r2SCANh predicts that SnMgSeTe [P6₃mc] has a calculated Eg (direct) of 1.949 eV.